Compound, Space group, Case, Theory, Remark, Result
CaAl2S2Se2, Cccm, "V_Al (q = 0), periodic cell with 56 atoms", optB88-vdW, -, computed largest eigenvalue gap in the neighborhood of the Fermi level 1.672 eV; computed electronic gap between occupied and empty levels 0.292 eV
Nb2Ni, I4/mcm, "(101)-oriented surface, thickness t = 11.4 Å", r2SCAN, -, DOS near E_F (about ±0.2 eV) 1.077 states/eV per atom
GeFCl, P1, "V_Cl (q = 0) (2-fold site), pure-element reservoirs, 36-atom supercell", SevenNet-0 (machine-learned potential), doubtful: it includes the strain energy of another functional's geometry, E_form 2.33 eV
Y5Au4Al, P4/mmm, "(101) surface, 13.9 Å film", LDA, doubtful: it includes the strain energy of another functional's geometry, γ_surf 1.72 J/m²